Computed values

Th₂Co₁₇ (space group R3̄m, no. 166) | DFT-r2SCAN | ΔEf: -0.06 eV/atom
YPt₃B (space group I4mm, no. 107) | DFT-r2SCAN | magnetization M: 0.00 μB/atom
CsCr₂Br₇ (space group Fdd2, no. 43) | DFT-PBE | maximum local magnetic moment: 2.70 Bohr magnetons | saturation magnetization: 0.22 T | ferromagnetic stabilization energy relative to the lowest competing magnetic order: 1 meV per magnetic atom
Na₃Al(BO₃)₂ (space group P3̄m1, no. 164) | DD-RSH-CAM | theoretical DD-RSH-CAM minimum direct gap minus fundamental gap: 0.00 eV
YbCrTeO6 (space group P21212) | r2SCAN+U | maximum local magnetic moment: 2.43 Bohr magnetons | saturation magnetization: 0.00 T
TlCdO₂Cl (space group R3̄m, no. 166) | r2SCAN+rVV10 | exfoliation energy (E_exf): 14.4 meV/Å² | monolayer electron affinity: 7.57 eV
KHSeO₄ (space group P2₁/c, no. 14) | r2SCAN+rVV10 | D_calc: 3.03 g/cc | E_compound − E_competing phases: 16 meV/atom | cohesive energy: 3.69 eV/atom
Ca₃LaMn₃O₉ (space group P1, no. 1) | r2SCAN+U | cell volume per atom: 12.7 Å³/atom
Cu₂ZnTiS₄ (space group I4̄, no. 82) | Slack's formula on r2SCAN's elastic constants | κL (Slack, 300 K): 1.7 W/mK
LaIrPtBeSi (space group P4/nmm) | DFT-PBE | magnetization M: 0.00 μB/atom
K₂Li₃FeO₄ (space group P2₁/c, no. 14) | DFT-r2SCAN | maximum local magnetic moment: 3.60 Bohr magnetons | saturation magnetization: 0.00 T | ferromagnetic stabilization energy relative to the lowest competing magnetic order: -4 meV per magnetic atom
YSb(BO₃)₂ (space group P1̄, no. 2), no spin | DFT-PBE | cell volume per atom: 12.5 Å³/atom
Rb₃Sb₂ (space group P4/mbm, no. 127) | r2SCAN+rVV10 | maximum local magnetic moment: 0.17 Bohr magnetons | saturation magnetization: 0.05 T | magnitude of the spin polarization at the Fermi level: 72 % | ferromagnetic stabilization energy relative to the lowest competing magnetic order: 11 meV per magnetic atom
K₂LiAl₃F₁₂ (space group R3̄m, no. 166) | G0W0 with the Bethe-Salpeter equation (from r2SCAN) (remark: estimated for the indirect exciton, with the direct one at 10.46 eV) | theoretical G0W0+BSE optical gap: 10.24 eV
BaAl₂Te₄ (space group I422, no. 97) | DFT-HSE06 | theoretical direct gap Eg^dir: 2.46 eV
Fe2GaF3 (space group C2) | r2SCAN+U | maximum local magnetic moment: 2.83 Bohr magnetons | saturation magnetization: 0.00 T | ferromagnetic stabilization energy relative to the lowest competing magnetic order: -16 meV per magnetic atom